First-principles data

formula; case; functional; remark; base-10 logarithm of the limiting high-pressure rate constant k∞ in cm³ molecule⁻¹ s⁻¹ at 100 °C; base-10 logarithm of the limiting high-pressure rate constant k∞ in cm³ molecule⁻¹ s⁻¹ at 200 °C; base-10 logarithm of the limiting high-pressure rate constant k∞ in cm³ molecule⁻¹ s⁻¹ at 300 °C; base-10 logarithm of the limiting high-pressure rate constant k∞ in cm³ molecule⁻¹ s⁻¹ at 400 °C
the gas-phase ligand exchange Ga(CH3)3 + SiCl4 → Ga(CH3)2Cl + SiCl3CH3; -; transition-state theory with Eckart tunneling on ωB97M-V//ωB97X-D3(BJ); not checked against measurements; -30.2; -27.0; -24.8; -23.3
gas-phase reaction MoOCl4 + cyclo[OSiH2OSiH2OSiH2OSiH2] → MoO(OSiH2OSiH2OSiH2OSiH2Cl)Cl3; "second reactant: a molecular model of a siloxane ring of four Si; surface modeled: silica"; transition-state theory with Eckart tunneling on ωB97M-V//ωB97X-D3(BJ); not checked against measurements; -24.6; -22.8; -21.5; -20.6
the gas-phase silylation TiI4 + SiH2Cl2 → Ti(SiHCl2)I3 + HI; -; transition-state theory with Eckart tunneling on PBE0-D3(BJ)//ωB97X-D3(BJ); not checked against measurements; -37.9; -32.8; -29.4; -27.0
the gas-phase reaction Hf(MeCp)2(CH3)2 + cyclo[CH2SiH2CH2SiH2] → Hf(CH2SiH2CH2SiH2CH3)(MeCp)2(CH3); "second reactant: a molecular model of a carbosilane ring of two Si; surface modeled: a low-k organosilicate"; transition-state theory with Eckart tunneling on PW6B95-D3(BJ)//ωB97X-D3(BJ); "not checked against measurements; another of the model's groups binds in the highest saddle, which may lie too low"; -36.0; -32.1; -29.6; -27.7
gas-phase protolysis Ir(acac)(CO)2 + CH3OH → Ir(CH3O)(CO)2 + Hacac; Hacac: acetylacetone (enol), acac: acetylacetonate; transition-state theory with Eckart tunneling on PW6B95-D3(BJ)//ωB97X-D3(BJ); "the same calculation in ωB97M-V missed its lab check on rates; in ωB97M-V at 300 °C it's limited by the products' separation, so only an upper bound"; -27.3; -23.1; -21.0; -19.8
the gas-phase insertion Ta(CH3)3Cl2 + SiH2 → Ta(SiH2CH3)(CH3)2Cl2; -; transition-state theory with Eckart tunneling on ωB97M-V//ωB97X-D3(BJ); "this method missed its lab check on rates; a lower saddle may exist; may be far slower at low pressure"; -15.8; -15.2; -14.8; -14.5
gas-phase ligand exchange Mo(CH2CHCH2)Cp(CO)2 + AlCl3 → Mo(CH2CHCH2)Cl(CO)2 + AlCpCl2; -; transition-state theory with Eckart tunneling on r2SCAN-D4//ωB97X-D3(BJ); "not checked against measurements; in ωB97M-V at 300 °C it's limited by the products' separation, so only an upper bound"; -28.9; -24.3; -21.4; -19.3
gas-phase ligand exchange SiH2I2 + SiH2Cl2 → SiH2ClI + SiH2ClI; -; transition-state theory with Eckart tunneling on ωB97M-V//ωB97X-D3(BJ); not checked against measurements; -35.9; -31.5; -28.5; -26.4
gas-phase reaction Hf(CH3O)(MeCp)2(CH3) + SiH3OH → Hf(OSiH3)(CH3O)(MeCp)2 + CH4; "second reactant: a molecular model of a lone silanol, in its smallest model; surface modeled: silica"; transition-state theory with Eckart tunneling on PBE0-D3(BJ)//ωB97X-D3(BJ); not checked against measurements; -20.0; -19.4; -18.9; -18.5
gas-phase protolysis MoCp(CO)2(NO) + CH3OH → Mo(CH3O)(CO)2(NO) + CpH; -; transition-state theory with Eckart tunneling on PW6B95-D3(BJ)//ωB97X-D3(BJ); the same calculation in ωB97M-V missed its lab check on rates; -33.5; -29.5; -26.9; -25.0
the gas-phase ligand exchange PtCl2(CO)2 + SiH(CH3)3 → PtHCl(CO)2 + SiCl(CH3)3; -; transition-state theory with Eckart tunneling on r2SCAN-D4//ωB97X-D3(BJ); "not checked against measurements; a far lower saddle may exist"; -27.5; -24.8; -23.0; -21.8
vapor-phase exchange reaction of MoOF4 with SiH3N(CH3)2 yielding MoO(N(CH3)2)F3 + SiH3F; -; transition-state theory with Eckart tunneling on PBE0-D3(BJ)//ωB97X-D3(BJ) (ωB97X-V for some structures); "not checked against measurements; overstated, as the saddle lies below the reactants"; -14.4; -14.7; -14.8; -14.9
protonolysis reaction BF3(g) + HCl(g) → BClF2(g) + HF(g); -; transition-state theory with Eckart tunneling on r2SCAN-D4//ωB97X-D3(BJ); the same calculation in ωB97M-V missed its lab check on rates; -26.3; -23.4; -21.5; -20.2
the gas-phase protolysis Co(acac)2 + HCOOH → Co(HCOO)(acac) + Hacac; Hacac: acetylacetone (enol), acac: acetylacetonate; transition-state theory with Eckart tunneling on r2SCAN-D4//ωB97X-D3(BJ); "the same calculation in ωB97M-V missed its lab check on rates; overstated, as the saddle lies below the reactants"; -14.1; -13.8; -13.9; -13.9
the gas-phase addition MoOCl4 + N2H4 → Mo(NH2NH)(OH)Cl4; -; transition-state theory with Eckart tunneling on PW6B95-D3(BJ)//ωB97X-D3(BJ); "not checked against measurements; may be far slower at low pressure"; -20.5; -19.5; -18.8; -18.2
formation of WF5 and HF from WF6 and a free H atom via gas-phase abstraction; -; transition-state theory with Eckart tunneling on ωB97M-V//ωB97X-D3(BJ); "not checked against measurements; strong spin-orbit coupling is left out"; -17.7; -16.4; -15.3; -14.5